PBEsol+DMFT run on cubic perovskite FeO₃Sr in Pm3̄m, no. 221 finished: largest lasting moment of a d shell in the paramagnet = 3.702 μB, largest instantaneous moment of a d shell = 3.869 μB